Calculations on a 2.5% compressively strained H/Ge1Si1/F slab with a 2D hole density of 6×10¹² cm⁻² with LDA (rigid bands) yield a Stark shift of the gap of 19 meV.